CaCsN₃O₆ (R3, #146), V_Ca[0] center, 44-atom host supercell by HSE06 → calculated widest gap near the Fermi level 2.565 eV, calculated gap between filled and empty levels 0.737 eV, net spin moment of the cell 2 μB, largest spin moment on one atom 0.166 μB
MgPt3O6 (Cmmm) by HSE06 → calculated widest gap near the Fermi level 1.277 eV, calculated gap between filled and empty levels 1.277 eV
Bi2Sb2S3Te3, sheet by PBEsol+D3(BJ) → calculated widest gap near the Fermi level 0.228 eV, calculated gap between filled and empty levels 0.228 eV
SrIn₂SnO₆ (strontium indium tin oxide) (R3, #146) by LDA → calculated widest gap near the Fermi level 1.374 eV, calculated gap between filled and empty levels 1.374 eV
Zn₃HgSTe₃ (Amm2, #38) by GW (G₀W₀@r2SCAN) → calculated widest gap near the Fermi level 0.796 eV, calculated gap between filled and empty levels 0.796 eV
fergusonite lutetium orthoniobate (C2/c, #15), Ru_Nb center, 12.5% Ru-doped by PBEsol (remark: doubtful) → calculated widest gap near the Fermi level 1.217 eV
CsRbTe₃ (cesium rubidium telluride) (Cc, #9), Se_Te center (5-fold site), on 1 of 18 sublattice sites by revPBE0 → calculated widest gap near the Fermi level 1.797 eV, calculated gap between filled and empty levels 1.797 eV
Zn₂CdSeTe₂ (C222, #21), Se_Te[0] center, 24-atom host supercell by evGW@r2SCAN → calculated widest gap near the Fermi level 0.770 eV, calculated gap between filled and empty levels 0.770 eV
lead monosulfide (PbS) (P6₃/mmc, #194), Sn_Pb center, on 1 of 18 sublattice sites by HSE12 → calculated widest gap near the Fermi level 0.392 eV, calculated gap between filled and empty levels 0.392 eV [measured: undoped PbS (phase not stated): band gap 0.41 eV (direct, bulk)]
W₂S₃Te, sheet by PBEsol → calculated widest gap near the Fermi level 1.626 eV, calculated gap between filled and empty levels 1.626 eV
InGa₂Al₅As₈ (indium gallium aluminum arsenide) (Cm, #8), V_Al[0] center (site 2 of 5), 32-atom host supercell by M05-2X (remark: doubtful: the moment doesn't fit the electron count, so bands are partly filled on this k-mesh) → calculated widest gap near the Fermi level 0.845 eV, calculated gap between filled and empty levels 0.000 eV, net spin moment of the cell 1.5 μB, largest spin moment on one atom 0.365 μB
Si₇C (I4̄2m, #121), V_Si[0] center (site 1 of 3), 32-atom host supercell by DD-RSH-CAM → calculated widest gap near the Fermi level 0.450 eV, calculated gap between filled and empty levels 0.000 eV
zircon-type gadolinium orthovanadate by vdW-DF2 → calculated widest gap near the Fermi level 2.935 eV, calculated gap between filled and empty levels 2.935 eV
MgBe₂Te₃ (magnesium beryllium telluride) (Cc, #9), B_Be center (site 1 of 2), on 1 of 12 sublattice sites by DD-RSH-CAM → calculated widest gap near the Fermi level 2.055 eV, calculated gap between filled and empty levels 0.000 eV
BeCu₂Br₄ (beryllium copper bromide) (I4̄2m, #121), Te_Br center, on 1 of 20 sublattice sites by evGW@r2SCAN (remark: doubtful) → calculated widest gap near the Fermi level 1.893 eV, calculated gap between filled and empty levels 1.893 eV
ZnN₆ (zinc nitride) (C2, #5), C_N center (site 6 of 8), 8.33% C-doped by HSE06 → calculated widest gap near the Fermi level 2.670 eV, calculated gap between filled and empty levels 2.486 eV, net spin moment of the cell 1 μB, largest spin moment on one atom 0.352 μB